Computed values

## BaTa2S6 in C2/m, +1% biaxial strain in the (100) plane
PET-OMat-S (machine-learned potential) results
energy difference ΔE with respect to the unstrained lattice: 1.300 meV/atom
mean in-plane stress σ_∥ (positive = tensile): 0.729 GPa

## Cu5Zn4In in No. 123, +1.6% uniaxial strain parallel to [110]
DFT (r2SCAN) results
remark: doubtful
energy difference ΔE with respect to the unstrained lattice: 1.259 meV/atom

## C12H4F4Cl2Se2 in No. 2, uniaxial strain ∥ [010]: -1.5%, transverse dimensions constant
rVV10 results
energy difference ΔE with respect to the unstrained lattice: 0.865 meV/atom
σ (uniaxial, tension positive): -1.447 GPa

## MnFe3PtNi3 in No. 44, +0.5% (001) biaxial strain
PET-OMat-S (machine-learned potential) results
energy difference ΔE with respect to the unstrained lattice: 0.245 meV/atom
mean in-plane stress σ_∥ (positive = tensile): 0.651 GPa

## CaLaIrZn in No. 38, -2.25% uniaxial strain parallel to [001]
PET-OMat-S (machine-learned potential) results
energy difference ΔE with respect to the unstrained lattice: 2.176 meV/atom
σ (uniaxial, tension positive): -1.290 GPa

## weberite Na2NiCrF7, -1% (001) biaxial strain
SevenNet-l3i5+D3(BJ) (machine-learned potential) results
energy difference ΔE with respect to the unstrained lattice: 1.128 meV/atom
mean in-plane stress σ_∥ (positive = tensile): -1.449 GPa

## tungsten trioxide in No. 221, strained +4.5% in shear between [110] and [001]
DFT (r2SCAN) results
energy difference ΔE with respect to the unstrained lattice: 6.423 meV/atom
stress in shear: 3.317 GPa

## rhombohedral KNbO3 in R3m, -4.5% biaxial strain in the (11-20) plane
PET-OMAD-S (machine-learned potential) results
energy difference ΔE with respect to the unstrained lattice: 49.57 meV/atom
mean in-plane stress σ_∥ (positive = tensile): -15.43 GPa

## wurtzite zinc telluride in No. 186, -2.4% (10-10) biaxial strain
CHGNet 0.3.0 (machine-learned potential) results
energy difference ΔE with respect to the unstrained lattice: 4.160 meV/atom
mean in-plane stress σ_∥ (positive = tensile): -0.862 GPa

## ZnGa3 in No. 123, +1.5% uniaxial strain parallel to [110]
DFT (PBEsol) results
remark: doubtful
energy difference ΔE with respect to the unstrained lattice: 1.030 meV/atom

## β-brass (CuZn) in Pm-3m, -1.5% biaxial strain in the (111) plane
PET-OMAD-S (machine-learned potential) results
energy difference ΔE with respect to the unstrained lattice: 4.946 meV/atom
mean in-plane stress σ_∥ (positive = tensile): -4.410 GPa

## Hf2Ge in No. 140, uniaxial strain ∥ [110]: +3%, transverse dimensions constant
hybrid DFT (HSE06) results
remark: doubtful
energy difference ΔE with respect to the unstrained lattice: 13.08 meV/atom